{"formula": "Cu(111) (clean surface)", "case": "Br atom (in BBr2; bonded to B) of reacted BBr3 (split into BBr2 (on Cu) and Br (on Cu)), θ = 1.14 nm⁻²", "xc": "r2SCAN+rVV10", "remark": "other products may be lower", "bonded Br–B distance [angstrom]": 1.98, "height z (z = 0 at the top heavy atom of the adsorbate-free surface) [angstrom]": 2.8}